First-principles data

We ran r2SCAN+rVV10 on FePd (space group R-3m) and found that its theoretical bandgap energy is 0.00 eV.